compound & symmetry & theory & ΔH$_f$ [eV atom⁻¹] \\
\hline
Sr2IrCu & R3m & PET-OMat-S (machine-learned potential) & -0.17 \\